Calculated properties

With DD-PBE0 on HSE06 geometries, we obtain for the Sc_Hf-Ti_Hf associate in monoclinic hafnium dioxide (charge 0, spin 1/2, about C1 symmetry, nucleus: O with 2 Hf at 2.15 to 2.23 Å and 1 Sc at 2.19 Å, with the most spin) (remark: a lower, rearranged state exists) a ¹⁷O isotropic hyperfine coupling constant of -42.1 MHz, a ¹⁷O dipolar hyperfine coupling T (A∥ = a_iso + 2T) of -118 MHz, an oxygen-17 quadrupole coupling constant (QCC) of -13.8 MHz and a Voronoi spin population of the atom of 0.787 electrons.
Calculations on the Mg_Al-H_i associate in theta-aluminium oxide (charge -1, spin 1/2, on the Al site with 6 O at a mean 1.93 Å, about C1 symmetry, nucleus: O with 1 H at 1.43 Å, 2 Al at 1.75 to 1.87 Å and 1 Mg at 2.06 Å, 1.43 Å from the atom with the most spin) with PBEsol on HSE06 geometries (remark: this charge is never the stable one) yield a ¹⁷O isotropic hyperfine coupling constant of -154 MHz, a ¹⁷O dipolar hyperfine coupling T (A∥ = a_iso + 2T) of -32.2 MHz, an oxygen-17 quadrupole coupling constant (QCC) of 2.48 MHz and a Voronoi spin population of the atom of 0.205 electrons.